Cd1 In8 Ni2 (Cmmm) / r²SCAN, for the best-conducting or the mean polarisation (remark: above a zero of ε1 at 0.70 eV that is too damped to count) / lowest plasmon excitation energy (polarization-averaged or polarized along the best-conducting direction) 11.58 eV
B3 Hf1 Nb1 (Cmcm) / r²SCAN+rVV10, for the best-conducting or the mean polarisation / lowest plasmon excitation energy (polarization-averaged or polarized along the best-conducting direction) 22.65 eV
Ag2 S6 Ta3 Te1 (Amm2) / r²SCAN, for the best-conducting or the mean polarisation / lowest plasmon excitation energy (polarization-averaged or polarized along the best-conducting direction) 0.82 eV
titanium carbosilicide (P63/mmc) / r²SCAN, for the best-conducting or the mean polarisation (remark: above a zero of ε1 at 0.80 eV that is too damped to count) / lowest plasmon excitation energy (polarization-averaged or polarized along the best-conducting direction) 18.20 eV
β-LiSn / r²SCAN, for the best-conducting or the mean polarisation / lowest plasmon excitation energy (polarization-averaged or polarized along the best-conducting direction) 13.08 eV
Ca3 Cu1 N4 Zr2 (R3m) / r²SCAN+rVV10, for the best-conducting or the mean polarisation / lowest plasmon excitation energy (polarization-averaged or polarized along the best-conducting direction) 13.07 eV
Ga2 S2 Tl1 (P-6m2) / r²SCAN+rVV10, for the best-conducting or the mean polarisation / lowest plasmon excitation energy (polarization-averaged or polarized along the best-conducting direction) 15.36 eV
Hg1 Mg2 Sr2 (Immm) / r²SCAN, for the best-conducting or the mean polarisation / lowest plasmon excitation energy (polarization-averaged or polarized along the best-conducting direction) 8.93 eV
Cu1 Ge1 Mg1 (P4/nmm) / r²SCAN, for the best-conducting or the mean polarisation / lowest plasmon excitation energy (polarization-averaged or polarized along the best-conducting direction) 2.21 eV
Sr2CaAl3 (R-3m) / r²SCAN, for the best-conducting or the mean polarisation / lowest plasmon excitation energy (polarization-averaged or polarized along the best-conducting direction) 11.08 eV
Al6 Cu2 Pd1 (P-62m) / r²SCAN, for the best-conducting or the mean polarisation / lowest plasmon excitation energy (polarization-averaged or polarized along the best-conducting direction) 16.73 eV
ScIn2Sn2 (Cmmm), wavelength: 300, thickness: 10 / PBE, for the best-conducting or the mean polarisation / lowest plasmon excitation energy (polarization-averaged or polarized along the best-conducting direction) 12.43 eV
Ba1 Cd2 Sn2 (I4/mmm), wavelength: 508, thickness: 10 / r²SCAN, for the best-conducting or the mean polarisation / lowest plasmon excitation energy (polarization-averaged or polarized along the best-conducting direction) 9.96 eV
C6 Ca2 Pd1 Si1 (P-6m2), wavelength: 633, thickness: 10 / PBEsol, for the best-conducting or the mean polarisation (remark: above a zero of ε1 at 2.73 eV that is too damped to count) / lowest plasmon excitation energy (polarization-averaged or polarized along the best-conducting direction) 18.66 eV
Cu2 I1 Te2 (Immm), wavelength: 1500, thickness: 10 / r²SCAN+rVV10, for the best-conducting or the mean polarisation / lowest plasmon excitation energy (polarization-averaged or polarized along the best-conducting direction) 6.71 eV
Li2SnBi (P4/mmm) / r²SCAN+rVV10, for the best-conducting or the mean polarisation / lowest plasmon excitation energy (polarization-averaged or polarized along the best-conducting direction) 12.97 eV
Li1 Mg2 Ru1 (Fm-3m) / r²SCAN, for the best-conducting or the mean polarisation (remark: above a zero of ε1 at 2.54 eV that is too damped to count) / lowest plasmon excitation energy (polarization-averaged or polarized along the best-conducting direction) 5.56 eV
niobium(II) oxide (Pm-3m) / r²SCAN, for the best-conducting or the mean polarisation / lowest plasmon excitation energy (polarization-averaged or polarized along the best-conducting direction) 6.78 eV
Ir2 Si2 Sr1 (I4/mmm), wavelength: 800, thickness: 10 / PBE, for the best-conducting or the mean polarisation / lowest plasmon excitation energy (polarization-averaged or polarized along the best-conducting direction) 15.55 eV
Ni2GaAl2 (P-3m1), wavelength: 633, thickness: 10 / PBE, for the best-conducting or the mean polarisation / lowest plasmon excitation energy (polarization-averaged or polarized along the best-conducting direction) 16.24 eV
In2 Pd4 Pt5 Sn1 (P4/mmm) / r²SCAN, for the best-conducting or the mean polarisation (remark: above a zero of ε1 at 0.89 eV that is too damped to count) / lowest plasmon excitation energy (polarization-averaged or polarized along the best-conducting direction) 22.25 eV
Ca1 In4 Mg3 (P4/mmm), wavelength: 633, thickness: 10 / PBEsol, for the best-conducting or the mean polarisation / lowest plasmon excitation energy (polarization-averaged or polarized along the best-conducting direction) 11.14 eV
Ga3 Mg1 (I4/mmm) / r²SCAN, for the best-conducting or the mean polarisation / lowest plasmon excitation energy (polarization-averaged or polarized along the best-conducting direction) 13.78 eV
C1 Ru2 Si1 Th1 (Cmcm), wavelength: 450, thickness: 10 / PBEsol, for the best-conducting or the mean polarisation / lowest plasmon excitation energy (polarization-averaged or polarized along the best-conducting direction) 16.57 eV